crystal	system	theory	remark	shortest bond length Ni-C [Å]	longest bond length Ni-C [Å]	bond length Ni-O (to the surface) [Å]	height above the adsorbate-free surface's top heavy atom [Å]
hydroxylated α-Al2O3(0001), with 15.3 bridging OH per nm²	Ni atom (in C3NiO3; bonded to 3 C, and to O of the surface) of the adsorbed product of the step Ni(CO)4 → Ni(CO)3* + CO, coverage 0.73 per nm²	r2SCAN+rVV10	the product may have lower forms	1.77	1.78	2.12	2.2